Calculated properties

β-phase Si₃N₄(0001) with 6.0 NH₂ and 6.0 NH per nm² and 5.3 HF per nm² adsorbed on it (cell area 1.50 nm²) was studied in r2SCAN+rVV10 (remark: from a provisional projection), where its mean ICOHP per H-N bond, added H with 1 N neighbors equals -8.43 eV and its mean ICOBI per H–N bond, added H with 1 N neighbors equals 0.78.